Simulation summary

Within HSE06, a S–Ta defect pair (S_O–Ta_Hf) in monoclinic hafnium dioxide (lowest-energy structure taken separately for each charge) (remark: the supercell may bias an open shell's anisotropy; not checked against measurements) is found to have an algebraically smallest eigenvalue of P_ij, the elastic dipole tensor, in the 0 charge state (positive if the crystal expands) of -3.8 eV, a median of the three elastic dipole tensor eigenvalues for the defect with charge 0 (positive when the crystal tends to expand) of 4.7 eV and an elastic dipole tensor, max. principal value (q = 0, > 0 for expansion) of 19.3 eV.

Within r²SCAN, Ga on Al's site next to a vacancy of O in theta-Al2O3 (C2/m) (in its lowest form at each charge) (remark: the supercell may bias an open shell's anisotropy; not checked against measurements) is found to have a lowest principal elastic dipole moment at charge -1 and E_F = E_v (positive sign: defect expands the lattice) of -3.3 eV, a middle eigenvalue of the elastic dipole tensor, charge state -1, E_F at the valence band maximum (positive for lattice expansion) of 5.7 eV and a most positive principal value of the elastic dipole tensor for charge state -1, Fermi level pinned at the VBM (positive for an expansive defect) of 7.9 eV.

Within HSE06, Hf on Al's site next to interstitial N in wurtzite AlN (P63mc) (in its lowest form at each charge) (remark: not checked against measurements) is found to have an algebraically smallest eigenvalue of P_ij, the elastic dipole tensor, in the 0 charge state (positive if the crystal expands) of 12.2 eV, a median of the three elastic dipole tensor eigenvalues for the defect with charge 0 (positive when the crystal tends to expand) of 28.2 eV and an elastic dipole tensor, max. principal value (q = 0, > 0 for expansion) of 28.9 eV.

Within DD-r2SCAN, a Fe–Li defect pair (Fe_Ga–Li_Ga) in β-gallia (C2/m) (lowest-energy structure taken separately for each charge) (remark: the supercell may bias an open shell's anisotropy; not checked against measurements) is found to have an algebraically smallest eigenvalue of P_ij, the elastic dipole tensor, in the 0 charge state (positive if the crystal expands) of -1.7 eV, a median of the three elastic dipole tensor eigenvalues for the defect with charge 0 (positive when the crystal tends to expand) of 0.7 eV and an elastic dipole tensor, max. principal value (q = 0, > 0 for expansion) of 1.9 eV.

Within r²SCAN, a Ga–Sb defect pair (Ga_Si–Sb_Si) in c-elemental silicon (lowest-energy structure taken separately for each charge) is found to have an algebraically smallest eigenvalue of P_ij, the elastic dipole tensor, in the 0 charge state (positive if the crystal expands) of 8.4 eV, a median of the three elastic dipole tensor eigenvalues for the defect with charge 0 (positive when the crystal tends to expand) of 8.7 eV and an elastic dipole tensor, max. principal value (q = 0, > 0 for expansion) of 8.7 eV.